Computed values

formula & case & method & remark & result \\
\hline
methylated amorphous SiO$_2$ as a model for SiOCH, with 2.8 Si–CH$_3$ nm⁻² and 1.4 OH nm⁻² & reaction O-H* + Ru(C6H6)(chd) → O-Ru(C6H6)(chd·H)* (Ru(C6H6)(chd) = (benzene)(1,3-cyclohexadiene)ruthenium) at a full inhibitor layer of (dimethylamino)trimethylsilane (bound by SiMe3(NMe2) + H* → SiC3H9* + C2H7N; 0.7 per nm²), 1.45 nm² surface unit cell, gas-phase pressure of 10 Pa & transition-state theory on rev-vdW-DF2//r2SCAN+rVV10 & not checked against measurements; one patch of a glass that a learned potential made; the product can fall back, so it assumes a further step that takes 1 s; the slab may have a lower form; with estimated vibrations & log10 of the net rate per site in s⁻¹, ignoring competing reactions (150 °C) -17.6; log10 of the net rate per site in s⁻¹, ignoring competing reactions (250 °C) -17.2; log10 of the net rate per site in s⁻¹, ignoring competing reactions (350 °C) -17.0 \\
bare Ru(0001) & reaction HfCl4 → HfCl3* + Cl* at a full inhibitor layer of hexanethiol (bound by HexSH → C6H13S* + ½ H2; 5.7 per nm²), less one molecule per cell,, 1.57 nm² cell, gas at 10 Pa & transition-state theory on rev-vdW-DF2//r2SCAN+rVV10 & not checked against measurements; from a constrained structure, not a true saddle; the inhibitors move aside, over an unknown barrier; the top may be a constrained point on the way into the layer; with estimated vibrations & log10 of the net rate per site in s⁻¹, ignoring competing reactions (150 °C) -11.1; log10 of the net rate per site in s⁻¹, ignoring competing reactions (250 °C) -9.1; log10 of the net rate per site in s⁻¹, ignoring competing reactions (350 °C) -7.9 \\
a-Si$_3$N$_4$ with 4.3 NH$_2$/nm² and 4.3 NH/nm² & reaction N-H* + MoO2Cl2 → N-MoO2Cl* + HCl at a full inhibitor layer of pinacolborane (bound by HBpin + H* → BC6H12O2* + H2; 1.7 per nm²), less one molecule per cell,, 1.16 nm² surface unit cell, gas-phase pressure of 10 Pa & transition-state theory on HSE06-D3(BJ)//r2SCAN+rVV10 & not checked against measurements; its edge-sharing tetrahedra may be unusually reactive; one patch of a glass that a learned potential made; the slab has a lower form; with estimated vibrations & log10 of the net rate per site in s⁻¹, ignoring competing reactions (250 °C) 0.7; log10 of the net rate per site in s⁻¹, ignoring competing reactions (400 °C) 2.9; log10 of the net rate per site in s⁻¹, ignoring competing reactions (550 °C) 2.5 \\
W (110), bare & reaction Hf(NMe2)4 → Hf(NMe2)3* + NMe2* (Hf(NMe2)4 = tetrakis(dimethylamido)hafnium) at a full inhibitor layer of methanesulfonic acid (bound by MeSO3H → CH3SO3* + ½ H2; 6.1 per nm²), 1.48 nm² surface unit cell, gas-phase pressure of 10 Pa & transition-state theory on r2SCAN+rVV10 & not checked against measurements; an inhibitor lifts off the surface, over an unknown barrier; from a constrained structure, not a true saddle; includes a rearrangement of the surface; the final products' energy is unknown; the inhibitors move aside, over an unknown barrier; with estimated vibrations & log10 of the net rate per site in s⁻¹, ignoring competing reactions (150 °C) -44.1; log10 of the net rate per site in s⁻¹, ignoring competing reactions (250 °C) -37.0; log10 of the net rate per site in s⁻¹, ignoring competing reactions (350 °C) -32.2 \\
Cu (111), bare & reaction SiH3(NiPr2) → SiH2(NiPr2)* + H* (SiH3(NiPr2) = (diisopropylamino)silane), 0.88 nm² surface unit cell, gas-phase pressure of 10 Pa & transition-state theory on r2SCAN+rVV10 & this method missed its lab check on sticking probabilities; assumes that the H is carried off; no saddle was found & log10 of the net rate per site in s⁻¹, ignoring competing reactions (150 °C) 4.3; log10 of the net rate per site in s⁻¹, ignoring competing reactions (250 °C) 4.3; log10 of the net rate per site in s⁻¹, ignoring competing reactions (350 °C) 4.3; log10 of the net rate per site in s⁻¹, ignoring competing reactions (450 °C) 4.2 \\
amorphous HfO2 with 6.7 OH per nm² & reaction O-H* + HfCp(NMe2)3 → O-Hf(C5H5)(NMe2)2* + HNMe2 (HfCp(NMe2)3 = (cyclopentadienyl)tris(dimethylamido)hafnium), 1.19 nm² cell, gas at 10 Pa & transition-state theory on ωB97M-V//r2SCAN+rVV10 & r2SCAN+rVV10 missed its lab check on sticking probabilities; a lower path may exist; includes a rearrangement of the surface; one patch of a glass that a learned potential made & log10 of the net rate per site in s⁻¹, ignoring competing reactions (150 °C) 4.1; log10 of the net rate per site in s⁻¹, ignoring competing reactions (250 °C) 4.1; log10 of the net rate per site in s⁻¹, ignoring competing reactions (350 °C) 4.0; log10 of the net rate per site in s⁻¹, ignoring competing reactions (450 °C) 4.0 \\
amorphous Al2O3 with 7.2 OH per nm² & reaction O-H* + MoO2Cl2 → O-MoO2Cl* + HCl at a full inhibitor layer of ethanol (bound by EtOH + OH* → C2H5O* + H2O; 5.4 per nm²), 1.11 nm² cell, gas at 10 Pa & transition-state theory on ωB97M-V//r2SCAN+rVV10 & not checked against measurements; one patch of a glass that a learned potential made; the slab has a lower form; with estimated vibrations & log10 of the net rate per site in s⁻¹, ignoring competing reactions (250 °C) 3.1; log10 of the net rate per site in s⁻¹, ignoring competing reactions (400 °C) 2.1; log10 of the net rate per site in s⁻¹, ignoring competing reactions (550 °C) 1.6 \\